formula  space group  case  theory  remark  result
α-quartz SiO2(0001) with a bare, siloxane-reconstructed surface  -  etch step (*O)2SiF2 + HCl(g) → (*O)SiClF2 + *OH (HCl breaking the Si-O back bond; once the site has reacted with 2 HF), cell area 1.44 nm²  rev-vdW-DF2//r²SCAN+rVV10  r2SCAN+rVV10 missed its lab check on barriers  ΔE‡ relative to the adsorbed reactants 1.12 eV; transition-state energy relative to the separated reactants 0.91 eV; ΔE‡_rev 0.74 eV; overall energy barrier (largest rise from any state to a later one) 1.12 eV
Ge-substituted AlAs (F-43m, 3.12% Ge occupancy on the Al site, 6.8×10²⁰ cm⁻³)  -  periodic dopants in charge state q = 0, undoped lattice parameters from r2SCAN, w/o SOC  r2SCAN  not checked against measurements  calculated shift in bandgap energy from the undoped to the doped crystal (host-like band edges) -0.006 eV
Ta-doped Σ5 (001) twist grain boundary in fcc Cu  -  solute coverage of one atom per 0.64 nm²  PBEsol  the same calculation in r2SCAN missed its lab check  minimum segregation energy over all sites, relative to a substitutional site in bulk Cu (negative if bound) -0.49 eV
one Br atom on free-standing graphene with a divacancy whose 4 rim atoms are replaced by N and O in turn  -  at its landing site  r²SCAN+rVV10  -  separation from the middle plane of the host sheet 2.54 Å; Br Bader charge -0.41 e; magnetic moment on Br within the projector augmented-wave sphere 0.08 μ_B; closest Br···C contact distance between guest and sheet 2.38 Å; largest shift in position of a sheet atom 0.27 Å; total magnetic moment 1 μ_B
a-In2O3  -  In atom (bonded to 5 O; 3.38 Å from the defect) at an O vacancy (charge 0; the missing O was bonded to 3 In; nearest metals In at 1.9 Å, In at 2.0 Å, In at 2.3 Å, In at 2.5 Å and In at 3.4 Å)  LAK on r²SCAN geometries  such values missed their lab check, which had only other elements; a learned potential made the glass; it may ionize in a larger cell; includes a lasting rearrangement of the glass  quadrupole coupling constant C_Q of ¹¹⁵In -204 MHz
gas-phase reaction InH2(CH3) + H2 → InH3 + CH4  -  -  ωB97M-V//ωB97X-D3(BJ)  this method missed its lab check on activation energies  enthalpy barrier at 298 K with respect to the free reactants on the singlet potential energy surface 143.9 kJ/mol
pristine (110) face of NiAl  -  ordered monolayer of the carboxylic acid C8H8O2 (R-COOH → RCOO* + ½ H2, R = benzyl), 3.46 × 10¹⁴ molecules/cm², 2 per cell  r²SCAN+rVV10 on rev-vdW-DF2 geometries  this kind of calculation missed its lab check; such changes were mostly too negative  work function difference (coated minus uncoated) -1.54 eV
HfSiO4  I4_1/amd  substitutional B impurity at the Si site paired with a substitutional P impurity at the Si site (B_Si–P_Si), charge -1, spin 1/2, about C1 symmetry, nucleus: O with 1 P at 1.68 Å and 2 Hf at 2.11 to 2.14 Å, 1.68 Å from the atom with the most spin  r²SCAN on HSE06 geometries  this charge is never the stable one; in a test radical the isotropic part was over 25% off the all-electron value  ¹⁷O Fermi contact term -154 MHz; anisotropic ¹⁷O hyperfine coupling constant b (A∥ = a + 2b) -26.4 MHz
InN  -  substitutional Mo impurity at the In site (Mo_In), direction-averaged, q = +3, n_def = 1e20 cm⁻³, carrier-phonon scattering not included  r²SCAN + T-matrix and Boltzmann transport  this method missed its lab check on dopants that give free carriers; the defect's scattering is probably a little low; the change in the bonds probably reaches beyond the atoms calculated  relative decrease in lattice thermal conductivity κL at 300 K 55 %; thermal resistivity increment ΔW (300 K) 10 m K/kW
Si  -  substitutional Zn paired with Co in an interstitial position (Zn_Si–Co_i), charge 0, spin 1/2, about Cs symmetry, nucleus: Co with 1 Zn at 2.40 Å and 9 Si at 2.46 to 2.84 Å, part of the defect and with the most spin  DD-PBE0 on HSE06 geometries  the ground state is unsure; may be spin-contaminated  integrated spin magnetization in the atom's Voronoi volume 1.388 electrons
Cu(P(CH3)3)(acac) adsorbed on Al-terminated θ-CuAl2(001) precovered with 16.4 H per nm²  -  1.83 nm² cell, acac: acetylacetonate  optB88-vdW//rev-vdW-DF2  the same calculation in rev-vdW-DF2 missed its lab check on clean surfaces; the surface itself rearranges; a bond is so stretched that an adsorbate may be little more than its pieces; the layer rearranges into a higher form than its reference, and a lower one may exist; an adsorbed state may be short-lived; it may split as it lands; may include a further rebuilding of the surface  surface binding energy of the adsorbate, Eb (negative if bound) -2.12 eV
CoSi  P2_13  I trapped at a vacancy of Co, I with 6 Co and 7 Si neighbors, one Si leaving its site to form the antisite Si_Co, incl. vacancy formation, μ_I from HI consumed and H2 released, μ_Co from pure Co  RPBE on rescaled r²SCAN geometries  not checked against measurements  dissolution energy neglecting zero-point vibrations 9.28 eV; zero-point-corrected dissolution energy (zero-point term from r²SCAN) 9.31 eV